At the DFT-HSE06 level, Se_Ga in Ga2S2Te (space group I4_1md, no. 109) (1 in 12) shows a lattice constant a of 7.206 Å, a c lattice constant of 10.86 Å, a doped-site bond distance d_avg, averaged over the 4 nearest neighbours of 2.807 Å and a relative variation of the volume per atom of 6.406 %. According to DFT-r2SCAN, silver gallium telluride (AgGaTe2) (space group R3m, no. 160) has a lattice constant a of 4.477 Å and a c lattice constant of 21.66 Å. According to DFT-r2SCAN, Al_Cu in CuCNS (space group P6_3mc, no. 186) (1 in 18) has a lattice constant a of 3.777 Å, a c lattice constant of 10.95 Å, an average distance from the dopant atom to the nearest neighboring atom of 1.819 Å and a relative variation of the volume per atom of -0.250 %. At the DFT-r2SCAN level, Se_B in α-molybdenum diboride (space group P6/mmm, no. 191) (2.78% Se) shows a lattice constant a of 3.082 Å, a c lattice constant of 3.316 Å, a doped-site bond distance d_avg, averaged over the 3 nearest neighbours of 2.002 Å and a relative variation of the volume per atom of 4.115 %. According to DFT-r2SCAN, Be_Sn in Ruddlesden-Popper barium orthostannate (space group I4/mmm, no. 139) (1 in 5) has a lattice constant a of 4.173 Å, a c lattice constant of 13.13 Å, a doped-site bond distance d_avg, averaged over the 6 nearest neighbours of 2.014 Å and a relative variation of the volume per atom of -0.733 %. According to DFT-r2SCAN, Ca8PN4 (space group F-43m, no. 216) has a lattice constant a of 10.55 Å. At the DFT-r2SCAN level, the Fe-Co-Ni compound FeCo4Ni7 (space group P-1, no. 2) shows a lattice constant a of 4.234 Å, a lattice parameter b of 5.003 Å, a c lattice constant of 6.470 Å, a crystal density of 9.091 g cm⁻³, an average nearest-neighbor distance of 2.439 Å and a shortest interatomic contact of 2.431 Å. At the DFT-r2SCAN level, Hf_Ta (next to 7 Mo, 4 Ta and 3 W) in Ta-W-Mo compound Ta4W2Mo3 (space group P-3m1, no. 164) (25% Hf) shows a lattice constant a of 4.582 Å, a c lattice constant of 8.367 Å, a doped-site bond distance d_avg, averaged over the 14 nearest neighbours of 2.996 Å and a relative variation of the volume per atom of 1.871 %.